First-principles data

According to r²SCAN+rVV10, RbKSnSe2S (P-1) has an occupation n_4p per Rb atom of 6.0, an occupied Rb 4p band centre relative to the VBM of -10.02 eV, an occupation n_3p per K atom of 6.0, an occupied K 3p band centre relative to the VBM of -12.86 eV, an occupation n_5s per Sn atom of 1.2 and an occupied Sn 5s band centre relative to the VBM of -7.64 eV. According to DFT-r2SCAN, cubic Ag1 In1 Mg1 Y1 (No. 216) has a wavelength of the reflectance dip of 570 nm and a minimum reflectance of the dip of 45 %. At the r²SCAN shifted to the HSE06 gap+SOC level, BaPoTeO6 (P312) shows a refractive index in the long-wavelength limit of 2.03, an optical dielectric constant of 4.11, a n(589 nm) of 2.11, a long-wavelength birefringence of 0.154, a birefringence (λ = 589 nm) of 0.171 and an Abbe number (νd) of 16. According to DFT-r2SCAN, Mg5In5Ga2 (C2/m) has an electric field gradient Vzz at Ga of -1.79 ×10²¹ V/m², an EFG asymmetry parameter η at the Ga site of 0.29, a modulus of the gallium nuclear quadrupole coupling e²Qq/h of 7.42 MHz and a highest pure quadrupole resonance frequency of gallium of 3.76 MHz. According to DFT-r2SCAN, BaZnIn2Ge (Imm2) has a density ρ of 6.42 g/cm3. At the DFT-r2SCAN level, tetragonal Bi1 Cu2 O2 S2 Y1 (No. 99) shows a formation energy from the elements of -1.5 eV/atom. According to r²SCAN+rVV10, FrYMnTe3 (Cmcm) has a max. atomic-sphere spin moment ms of 4.27 μ_B. At the DFT-r2SCAN level, monoclinic Ba2 Np1 S6 V1 (No. 12) shows a total DOS at the Fermi energy calculated with SOC of 0.19 per eV per atom.